DFT results

- a-Hf0.88Al0.12O0.78N0.78: r²SCAN+rVV10 (remark: a learned potential made the glass) Cahill-Pohl minimum thermal conductivity at 300 K 0.94 W/mK, Cahill-Pohl minimum thermal conductivity at high temperature 1.1 W/mK, compressional wave velocity 5.03 km s⁻¹, S-wave velocity 2.62 km s⁻¹
- a-Al2O3–SiO2 (37.9 mol% Al2O3, 62.1 mol% SiO2): r²SCAN+rVV10 (remark: a learned potential made the glass) Cahill-Pohl minimum thermal conductivity at 300 K 1.2 W/mK, Cahill-Pohl minimum thermal conductivity at high temperature 1.5 W/mK, compressional wave velocity 6.62 km s⁻¹, S-wave velocity 3.83 km s⁻¹
- a-Se62As31Ge7: r²SCAN+rVV10 (remark: a learned potential made the glass; its conductivities tend to be high) Cahill-Pohl minimum thermal conductivity at 300 K 0.24 W/mK, Cahill-Pohl minimum thermal conductivity at high temperature 0.24 W/mK, compressional wave velocity 2.07 km s⁻¹, S-wave velocity 1.07 km s⁻¹
- a-C36Si64 (density 2.368 g/cm³): r²SCAN+rVV10 (remark: a learned potential made the glass) Cahill-Pohl minimum thermal conductivity at 300 K 1.3 W/mK, Cahill-Pohl minimum thermal conductivity at high temperature 1.7 W/mK, compressional wave velocity 8.47 km s⁻¹, S-wave velocity 5.32 km s⁻¹
- a-B15H15N40Si30 (density 2.541 g/cm³): r²SCAN+rVV10 (remark: a learned potential made the glass) Cahill-Pohl minimum thermal conductivity at 300 K 1.6 W/mK, Cahill-Pohl minimum thermal conductivity at high temperature 2.3 W/mK, compressional wave velocity 9.29 km s⁻¹, S-wave velocity 5.31 km s⁻¹
- a-Al2O3–La2O3–TiO2 (65.8 mol% Al2O3, 14.4 mol% La2O3, 19.8 mol% TiO2): r²SCAN+rVV10 (remark: a learned potential made the glass) Cahill-Pohl minimum thermal conductivity at 300 K 1.2 W/mK, Cahill-Pohl minimum thermal conductivity at high temperature 1.5 W/mK, compressional wave velocity 6.62 km s⁻¹, S-wave velocity 3.61 km s⁻¹
- a-Te86In14: r²SCAN+rVV10 (remark: a learned potential made the glass; its conductivities tend to be high) Cahill-Pohl minimum thermal conductivity at 300 K 0.23 W/mK, Cahill-Pohl minimum thermal conductivity at high temperature 0.23 W/mK, compressional wave velocity 2.21 km s⁻¹, S-wave velocity 1.15 km s⁻¹
- a-In2O3-ZnO-SnO2 (molar ratio 26.6:41.8:31.6): r²SCAN+rVV10 (remark: a learned potential made the glass) Cahill-Pohl minimum thermal conductivity at 300 K 0.92 W/mK, Cahill-Pohl minimum thermal conductivity at high temperature 1.0 W/mK, compressional wave velocity 5.08 km s⁻¹, S-wave velocity 2.50 km s⁻¹
- amorphous Zr44Hf25Ti25Ta6 oxide: r²SCAN+rVV10 (remark: a learned potential made the glass) Cahill-Pohl minimum thermal conductivity at 300 K 1.0 W/mK, Cahill-Pohl minimum thermal conductivity at high temperature 1.2 W/mK, compressional wave velocity 5.38 km s⁻¹, S-wave velocity 2.84 km s⁻¹
- amorphous Hf45Al26Zr22Ti7 oxide: r²SCAN+rVV10 (remark: a learned potential made the glass) Cahill-Pohl minimum thermal conductivity at 300 K 1.0 W/mK, Cahill-Pohl minimum thermal conductivity at high temperature 1.2 W/mK, compressional wave velocity 5.35 km s⁻¹, S-wave velocity 2.78 km s⁻¹
- a-SiO2–ZrO2–B2O3 (62.6 mol% SiO2, 25.7 mol% ZrO2, 11.7 mol% B2O3): r²SCAN+rVV10 (remark: a learned potential made the glass) Cahill-Pohl minimum thermal conductivity at 300 K 0.93 W/mK, Cahill-Pohl minimum thermal conductivity at high temperature 1.0 W/mK, compressional wave velocity 4.97 km s⁻¹, S-wave velocity 2.94 km s⁻¹
- a-H6N32Si62 (density 2.383 g/cm³): r²SCAN+rVV10 (remark: a learned potential made the glass) Cahill-Pohl minimum thermal conductivity at 300 K 1.3 W/mK, Cahill-Pohl minimum thermal conductivity at high temperature 1.6 W/mK, compressional wave velocity 8.17 km s⁻¹, S-wave velocity 4.88 km s⁻¹